Calculated properties

| crystal | space group | case | theory | remark | result | experiment |
|---|---|---|---|---|---|---|
| As₂SSe₂ | C2/m | Te substituting for Se (Te_Se) (3-fold site), substitution level 1/12 | r2SCAN+D3(BJ) | - | calculated maximum gap around the Fermi energy 0.712 eV; calculated ε(lowest unoccupied) − ε(highest occupied) 0.712 eV | undoped As2SSe2 (amorphous): optical gap = 1.62 eV (298 K, glass; edge at 15% transmission, 0.178 cm thick (absorption about 8 cm-1), optical transmission) |
| Ta₂WMn | Fm3̄m | Cr substituting for W (Cr_W), doped with 12.5% chromium | DFT-HSE06 | - | density of states within about 0.4 eV of the Fermi energy 0.631 states/eV per atom | - |
| Hf₂Ni₃Cu₄ | C2/m | (001)-oriented surface, film 6.0 angstroms in thickness | DFT-HSE06 | - | calculated bandgap 0.00 eV | - |
| Cu₂BrCl₃ | Pm | - | r2SCAN+D3(BJ) | doubtful | net magnetic moment μ 0.33 Bohr magnetons per atom | - |
| K2NaYI6 | R3 | Te substituting for I (site 2 of 2), 1 in 18 | DFT-r2SCAN | - | cell spin magnetic moment 1 μB; largest on-site spin moment 0.606 μB | - |
| KSe | P6̄2m | neutral native K interstitial (Kᵢ), periodic cell with 36 atoms | DFT-PBEsol | doubtful: the moment doesn't fit the electron count, so bands are partly filled on this k-mesh | calculated maximum gap around the Fermi energy 0.245 eV; calculated ε(lowest unoccupied) − ε(highest occupied) 0.000 eV | - |
| chalcopyrite CdSiP₂ | - | Cu substituting for Si (Cu_Si), substitution level 1/10 | DFT-PBEsol | doubtful: the moment doesn't fit the electron count, so bands are partly filled on this k-mesh | calculated maximum gap around the Fermi energy 1.003 eV; calculated ε(lowest unoccupied) − ε(highest occupied) 0.000 eV | undoped CdSiP2 (I-42d): band gap = 2.2 eV |
| AgInSe₂ | R3̄m | Pb substituting for Ag (Pb_Ag), substitution level 1/7 | optB88-vdW | doubtful: it includes the strain energy of another functional's geometry | ΔE_sub -1.02 eV | - |
| Ta₃Zn₂N | P4₁32 | P substituting for N (P_N), substitution level 1/4 | DFT-PBEsol | - | ΔE_sub 2.71 eV | - |
| ScPt2In | - | (110) film, about 7 Å thick, with Sn for the outermost In | DFT-HSE06 | doubtful | vacuum work function 4.30 eV | - |
| Hg2GePbP4 | I-4 | - | MS1 | - | V/N 24.7 Å³ per atom | - |
| Rh2CoAl | P3m1 | (11-20) surface, 6.7 Å film | DFT-PBEsol | - | density of states within about 0.2 eV of the Fermi energy 1.255 states/eV per atom; spin polarization ratio near the Fermi energy -16.21 %; largest on-site spin moment 1.533 μB | - |